Calculated properties

At the DFT-r2SCAN level, a-Al0.8Nb0.2O1.7 on top of 4H-SiC (remark: a learned potential made the glass) shows a density ρ of the insulating film of 3.214 g cm⁻³ and an optical permittivity of the dielectric of 2.945. At the DFT-r2SCAN level, a-Al0.7Ta0.3O1.54N0.17 on top of silicon (remark: a learned potential made the glass; this method failed its lab check) shows a density ρ of the insulating film of 4.768 g cm⁻³ and an optical permittivity of the dielectric of 3.264.